Computed values

zirconium disulfide (#166) by r2SCAN+rVV10 -> ρ$_{calc}$ 3.43 g cm⁻³, energy relative to competing phases 26 meV/atom, crystal binding energy relative to isolated atoms 5.81 eV/atom; vs experiment: ZrS2 (P-3m1): cohesive energy 5.98 eV per atom (heats of formation); ZrS2 (hexagonal, P-3m1): density 3.87 g/cm³